Computed values

With r²SCAN+SOC, we obtain for calcium bismuth antimonide (Ca3Bi2Sb) (P63/mcm, no. 193) (remark: doubtful: it includes the strain energy of another functional's geometry) an energy of formation of -0.97 eV/atom.